[LDA] monoclinic Mg₂Ti₃SnO₁₀ in Cm, no. 8: mean Ti–neighbor distance (6 nearest neighbors) = 1.964 Å, mean Sn–neighbor distance (6 nearest neighbors) = 2.044 Å
[GGA-PBE] monoclinic Hf₂Zr₂TiWN₆ in C2, no. 5: mean Ti–neighbor distance (6 nearest neighbors) = 2.215 Å, mean W–neighbor distance (6 nearest neighbors) = 2.258 Å
[GGA-PBEsol] orthorhombic HfTiZr₂O₈ in C222, no. 21: mean Ti–neighbor distance (6 nearest neighbors) = 1.978 Å
[GGA-PBEsol] monoclinic ordered Hf₀.₅Ti₀.₅N in P2/m, no. 10: mean Ti–neighbor distance (6 nearest neighbors) = 2.167 Å
[GGA-PBEsol] HfZrTi2O8 in P2: mean Ti–neighbor distance (6 nearest neighbors) = 1.969 Å
[GGA-PBEsol] monoclinic NbTaTi₂O₈ in C2/m, no. 12: mean Ti–neighbor distance (6 nearest neighbors) = 1.986 Å, mean Ta–neighbor distance (6 nearest neighbors) = 2.009 Å
[r²SCAN] orthorhombic TaTiNb₂O₈ in Pmmm, no. 47: mean Ti–neighbor distance (6 nearest neighbors) = 2.027 Å
[GGA-PBE] TiZrO4 in P21/c: mean Ti–neighbor distance (6 nearest neighbors) = 1.989 Å
[PBE+D3(BJ)] TiCl4 in P2/c: mean Ti–neighbor distance (6 nearest neighbors) = 2.374 Å
[GGA-PBEsol] monoclinic HfTi₂VO₈ in P2, no. 3: mean Ti–neighbor distance (6 nearest neighbors) = 1.959 Å, mean Hf–neighbor distance (6 nearest neighbors) = 2.046 Å
[PBE+D3(BJ)] TiSnF8 in Cmmm: mean Ti–neighbor distance (6 nearest neighbors) = 1.902 Å
[GGA-PBEsol] monoclinic Na₈TiSn₃O₁₂ in C2, no. 5: mean Ti–neighbor distance (6 nearest neighbors) = 2.007 Å, mean Sn–neighbor distance (6 nearest neighbors) = 2.103 Å
[GGA-PBEsol] orthorhombic TiGeO₄ in Pnc2, no. 30: mean Ti–neighbor distance (6 nearest neighbors) = 1.968 Å
[r²SCAN] monoclinic NbWTi₂O₈ in Pm, no. 6: mean Ti–neighbor distance (6 nearest neighbors) = 1.968 Å
[GGA-PBEsol] monoclinic Na₂TiO₃ in C2/c, no. 15: mean Ti–neighbor distance (6 nearest neighbors) = 1.988 Å
[GGA-PBEsol] orthorhombic Ba₂Pb₂Hf₂ZrTiO₁₂ in Fmmm, no. 69: mean Ti–neighbor distance (6 nearest neighbors) = 1.991 Å